Calculated properties

When BiPd3P (space group Pnma, no. 62) is calculated with r²SCAN, the plasma frequency is 3.32 eV, the rms Fermi velocity is 4.02 ×10⁵ m/s, the resistivity times mean free path is 19.6 ×10⁻¹⁶ Ω m², the lowest plasma frequency is 3.20 eV, the highest plasma frequency is 3.40 eV and the resistivity times mean free path along best axis is 18.6 ×10⁻¹⁶ Ω m².